{"compound": "(101)-oriented α-cristobalite SiO2 with 2.4 O–TMS and 2.4 OH surface groups per 100 Å²", "system": "band of the Si-O stretch of OH bonded to Si (mixed with the motion of the slab's own bonds; one mode per cell) at the reacting site before the step O-H* + SiMe3(NMe2) → O-SiMe3* + HNMe2, lateral cell size 1.6 nm²", "method": "rev-vdW-DF2", "remark": "not checked against measurements; one of several forms of this termination", "IIR per cell (E ⊥ surface) [km/mol]": 10}